Calculated properties

InGaZnO4 in the amorphous state, Zn atom (bonded to 5 O; 2.63 Å from the defect) at interstitial H (charge +1; as a hydroxyl; nearest metals Zn at 2.5 Å, Ga at 2.5 Å, In at 2.6 Å, Zn at 2.6 Å and In at 2.9 Å) by HSE06 on r2SCAN geometries (remark: such values missed their lab check; a learned potential made the glass; includes a lasting rearrangement of the glass) → quadrupole coupling C_Q of ⁶⁷Zn 31.1 MHz
silanol-terminated SiO2(101) in the α-cristobalite structure, α_OH = 4.9 OH/nm² (single silanols only), reaction O-SiMe2(NMe2)* + N2H4 → O-SiMe2(NHNH2)* + HNMe2 (co-reactant's ligand exchange; following O-H* + SiMe2(NMe2)2 → O-SiMe2(NMe2)* + HNMe2; the grafted Si is bonded to one O of the surface), 1.63 nm² cell by r2SCAN+rVV10 → length of the new Si-N bond in the product 1.78 Å, length of the new H-O bond in the product 1.01 Å
monoclinic HfO2, S at the O position next to a F interstitial defect (S_O–F_i), charge -1, on the O site with 3 Hf at 2.04 to 2.14 Å, atom: S with 4 Hf at 2.41 to 2.73 Å, 1 F at 2.61 Å and 9 O at 2.61 to 3.06 Å, part of the defect by HSE06 ΔSCF on r2SCAN geometries (remark: such values missed their lab check, which had only other elements) → core-level S 2p binding-energy shift (relative to S on O's site at charge 0) -0.32 eV
bond scission of adsorbed CH2CCH that gives CH2CC* and H* on molybdenum (111) by harmonic transition-state theory on RPBE//rev-vdW-DF2 → log10 of the forward rate constant in s⁻¹ (200 °C) 8.6, log10 of the forward rate constant in s⁻¹ (300 °C) 9.5, log10 of the forward rate constant in s⁻¹ (400 °C) 10.1, log10 of the backward rate constant in s⁻¹ (300 °C, per site at unit coverages) 5.1
diamond cubic Si [Fd-3m], Nb interstitial defect (Nb_i), net spin 3 μB at charge +2 and 2 μB at charge +1 by HSE → mass-weighted displacement ΔQ between the charge states (+2/+1) 0.90 amu^½ Å, largest displacement of an atom between the charge states (+2/+1) 0.05 Å
bare Ru(0001), reaction AlMe3 → C3H8Al* + H* (by C-H scission; AlMe3 = trimethylaluminium) at a full inhibitor layer of aniline (bound by aniline → C6H6N* + ½ H2; 1.9 per nm²), 1.57 nm² cell, gas at 10 Pa by transition-state theory on optB88-vdW//r2SCAN+rVV10 (remark: not checked against measurements; an unconfirmed saddle; assumes that the H is carried off; other bonds change too; with estimated vibrations) → log10 of the net rate per site in s⁻¹, ignoring competing reactions (150 °C) 4.5, log10 of the net rate per site in s⁻¹, ignoring competing reactions (250 °C) 4.4, log10 of the net rate per site in s⁻¹, ignoring competing reactions (350 °C) 4.4